[Meep, on r²SCAN with the gap of HSE06] Wadsley–Roth Nb₁₂WO₃₃: WGP extinction ratio at λ = 248 nm = 16.0 dB, optical transmittance of the wire grid at a wavelength of 248 nm = 54 %
[Meep, on r²SCAN with the gap of HSE06] SnWO4 in Pnna: WGP extinction ratio at λ = 248 nm = 14.7 dB, optical transmittance of the wire grid at a wavelength of 248 nm = 61 %
[Meep, on r²SCAN with the gap of HSE06] BaBi₃O₄SeI in C2/m: WGP extinction ratio at λ = 248 nm = 39.3 dB, optical transmittance of the wire grid at a wavelength of 248 nm = 42 %
[Meep, on r²SCAN with the gap of G0W0@r²SCAN] YWB₄ in Pbam, gap: G0W0, wavelength: 248, period: 100, width: 30, height: 150: WGP extinction ratio at λ = 248 nm = 39.4 dB, optical transmittance of the wire grid at a wavelength of 248 nm = 42 %